Calculated properties

W on Ga's site with added H near the interface of amorphous HfO2 on amorphous InGaZnO4 (1.4 Å into the amorphous InGaZnO4 from interface 1) was studied in r2SCAN (remark: one site in one model; shallow levels aren't counted; includes a wider rearrangement of the stack), where its stable charge q between the valence and conduction band edges of a-InGaZnO4 equals 4 e.
Within r2SCAN, substitutional In on an Al site near the amorphous Al2O3/amorphous InGaZnO4 interface (d = 2.0 Å from interface 2 into a-Al2O3, local coordination 4 × O) (remark: one site in one model; shallow levels aren't counted) is found to have a stable charge q between the valence and conduction band edges of a-InGaZnO4 of 0.00 e.
Sn on Ga's site near the interface of amorphous SiO2 on amorphous InGaZnO4 (model 2) (d = 4.8 Å from interface 1 into a-InGaZnO4, local coordination 5 × O) was studied in r2SCAN (remark: one site in one model; shallow levels aren't counted), where its stable charge q between the valence and conduction band edges of a-InGaZnO4 equals 1 e.